Computed values

[r²SCAN ΔSCF on r²SCAN+rVV10 geometries] fluorinated wurtzite ZnO(10-10) slab, 11.9 F per nm², surface Zn atom (bonded to 2 F and O, and to I of the adsorbate; 1.3 Å below the adsorbate-free surface's top heavy atom) beside reacted SiH2I2 (split into FH2ISi (with F from the slab, with no bond to the surface) and I (on Zn)), θ = 0.75 nm⁻² (remark: its lab check passed, but had no case like this; the surface is metastable, as it has a lower form; other products may be lower): core-level Zn 2p3/2 binding-energy shift (relative to the substrate's own line) = 0.75 eV, initial-state part of the Zn 2p3/2 shift (relative to the substrate's own line) = 0.38 eV, final-state (screening) part of the Zn 2p3/2 shift (relative to the substrate's own line) = 0.37 eV
[r²SCAN ΔSCF on r²SCAN+rVV10 geometries] bare zinc-blende ZnS(110), surface Zn atom (bonded to 3 S, and to Cl of the adsorbate; 0.3 Å below the adsorbate-free surface's top heavy atom) beside intact adsorbed HfCl4, θ = 0.82 nm⁻² (remark: its lab check passed, but had no case like this): core-level Zn 2p3/2 binding-energy shift (relative to the substrate's own line) = -0.12 eV, initial-state part of the Zn 2p3/2 shift (relative to the substrate's own line) = -0.37 eV, final-state (screening) part of the Zn 2p3/2 shift (relative to the substrate's own line) = 0.25 eV
[RPBE ΔSCF on r²SCAN+rVV10 geometries] clean Cu(100) surface, Zn atom (in C2H5Zn; bonded to C, and to 4 Cu of the surface) of the adsorbed product of the step ZnEt2 → ZnEt* + Et*, θ = 0.99 nm⁻² (remark: not checked against measurements; the product may have lower forms): core-level Zn 2p3/2 binding-energy shift (relative to Zn bonded to 2 C in gaseous ZnEt2, after adding the adsorbate-free surface's work function) = -2.73 eV